Computed values

Within TASK on r2SCAN geometries, GaAlAs2 (P-4m2) with Si on 12.5% of the Ga sites (1.4×10²¹ cm⁻³) (ordered alloy, periodic array of neutral dopants, at the undoped r2SCAN lattice, no spin-orbit coupling) (remark: the same calculation in HSE06 missed its lab check) is found to have a Drude effective mass of the dopant-free host with as many conduction electrons, modelled with rigid bands of 0.382 m_e and an unscreened plasma frequency ħω_p (rigid-band model of the undoped host, same electron density) of 2.22 eV.
Si-O bond breaking by OH⁻(aq) in SiO<sub>2</sub> modeled as a Si(OH)<sub>2</sub>F-OSiH<sub>3</sub> cluster (6 further explicit waters, etchant at 1 mol/L, associative path) was studied in ωB97M-V/SMD//B3LYP-D4 (remark: this method missed its lab check), where its electronic energy of the reactant complex relative to the isolated reactants equals -103.8 kJ/mol, its electronic energy of the first saddle point (Si–O bond formation) measured from the separated reactants equals -52.7 kJ/mol, its relative electronic energy of the first intermediate (adduct, separated reactants = 0) equals -55.5 kJ/mol, its electronic energy of the second transition state (hydrogen transfer) with respect to the isolated reactants equals -45.0 kJ/mol, its electronic energy of the second reaction intermediate (adduct) measured from the reactants at infinite separation equals -52.6 kJ/mol and its relative electronic energy of TS3 (transfer of 2 H, separated reactants = 0) equals -46.4 kJ/mol.
The reaction O-Cu(dmap)* + H2O → O-Cu(OH)* + Hdmap (co-reactant's ligand exchange; following O-H* + Cu(dmap)2 → O-Cu(dmap)* + Hdmap; the grafted Cu is bonded to one O and one OH of the surface; dmap = 1-dimethylamino-2-propoxo) on hydroxylated (101) surface of α-cristobalite SiO<sub>2</sub>, 4.9 OH nm⁻², all single silanols (1.63 nm² cell) was studied in transition-state theory on r2SCAN+rVV10 (remark: this method missed its lab check on barriers; the products lie above the transition state; the reference surface relaxed to a lower form), where its base-10 logarithm of the rate constant (s⁻¹) at 300 °C, with the adsorbed state as the initial state equals 5.1 and its base-10 logarithm of the rate constant (s⁻¹) at 400 °C, with the adsorbed state as the initial state equals 6.2.
An ordered alloy with S substituting for 1 of 16 Ru atoms in Ru (P6<sub>3</sub>/mmc, #194) (neutral Ru15S cell of symmetry Pm, in tension along [0001], other stresses relaxed) was studied in RPBE (remark: the cell distorts with no load, and only one orientation of that was followed), where its true tensile stress σ at ε = 1% equals 3.90 GPa, its true tensile stress σ at ε = 2.5% equals 9.51 GPa, its true tensile stress σ at ε = 5% equals 17.8 GPa, its true tensile stress σ at ε = 7.5% equals 24.0 GPa, its true tensile stress σ at ε = 8.8% equals 25.9 GPa and its true tensile stress σ at ε = 10% equals 26.5 GPa.
Cr in place of Hf at the 180° domain wall on (010) in polar orthorhombic (Pca21) Hf0.5Zr0.5O2 (with the tetragonal pattern reversed and the polar layers in register, which is locally Pbca, cations ordered in planes that alternate along c, charge -1, defect at (0, 0, 0) of the non-polar parent's cell, one defect per 53 Å² of wall, wall moving with oxygen crossing the cation plane) was studied in HSE06 on r2SCAN+rVV10 geometries (remark: not checked against measurements), where its pristine-wall migration barrier for the same area of wall equals 0.849 eV.
Within hybrid DFT (HSE06), a Si atom (bonded to 1 O at 1.62 Å and 3 Si at 2.30 to 2.31 Å; bonded to the added O; 7.4 Å into the Si from the interface) at interstitial O (charge 0; 8.1 Å into the Si from the interface) in a stack of SiO<sub>2</sub>/Si(001) stack compressed biaxially by 1.5% (remark: one small model of the interface) is found to have a silicon partial atomic charge (IAO scheme, ground state) of 0.55 e.
Within ωB97X-D3(BJ), the pre-reactive complex in the gas-phase reaction of InF<sub>3</sub> with CH<sub>3</sub>C(O)OH forming In(CH<sub>3</sub>C(O)O)F<sub>2</sub> and HF (singlet) is found to have a H–F distance (bond formed in the reaction) of 1.47 Å and a Mayer bond order of the H–F bond formed in the reaction of 0.19.
Within r2SCAN+rVV10, ZrO<sub>2</sub>:(Si,Sn) in the polar Pca2₁ phase, on 3.12% and 3.12% of cation sites respectively (stress-free, one quasi-random Zr30SiSnO64 cell, single domain, axis 1 the long one and 3 along the polarization as counted from fluorite) (remark: not checked against measurements) is found to have a d33 piezoelectric coefficient of -3.6 pm/V, a d31 piezoelectric coefficient of -6.3 pm/V, a d32 piezoelectric coefficient of -3.5 pm/V, a d15 piezoelectric coefficient of -6.8 pm/V, a d24 piezoelectric coefficient of 12.0 pm/V and a d<sub>33</sub>,f of a substrate-clamped film along the c axis of -6.02 pm/V.
A Ga atom (with a share of the trapped electrons; neighbours O at 1.89, 1.90 and 2.00 Å; nearest metal Ga at 2.65 Å; 1.51 Å from the defect) at an O vacancy (charge 0; the missing O was bonded to 2 Ga and 2 Zn; nearest metals Ga at 1.5 Å, Ga at 1.6 Å, Zn at 2.5 Å, Zn at 2.8 Å and Zn at 3.3 Å) in amorphous 1:1:4 indium-gallium-zinc oxide was studied in LAK on r2SCAN geometries (remark: such values missed their lab check; a learned potential made the glass; includes a lasting rearrangement of the glass; the sign means little, as η is near 1), where its C_Q(⁷¹Ga) equals 19.1 MHz and its electric field gradient asymmetry parameter equals 0.92.
Within RPBE + defect scattering theory, interstitial C next to a vacancy of V in VSi2 (P6222) (in a hole beside the vacant site) (remark: not checked against measurements; only the initial slope, as a whole at.% may add far less) is found to have an average residual resistivity per at.% over crystal directions, dilute limit of 84.3 μΩ cm per at.%.
a free-standing (001) film of 6 cation layers cut from antipolar orthorhombic (Pbca) ZrO2 (indexed on a 10.1 × 5.3 × 5.1 Å cell, bare, doped with 1 Sr for Zr and 1 O vacancy per 53 Å² cell, dopants in the outermost cation layer) was studied in LDA on r2SCAN+rVV10 geometries (remark: not checked against measurements), where its dopant solution energy (rocksalt SrO consumed, monoclinic ZrO<sub>2</sub> formed) equals -1.072 eV per Sr and its change in E<sub>vac</sub>(dopant side) − E<sub>vac</sub>(far side) due to doping equals -0.58 eV.
Within DFT (r2SCAN), an In atom (bonded to 5 O at 2.02 to 2.29 Å) in amorphous In-Zn oxide (In:Zn = 1:1) (defect-free, quenched sample 5) (remark: such values missed their lab check, which had only other elements; a learned potential made the glass) is found to have a ¹¹⁵In quadrupole coupling C_Q (eQV_zz/h) of -299 MHz and an electric field gradient asymmetry parameter of 0.18.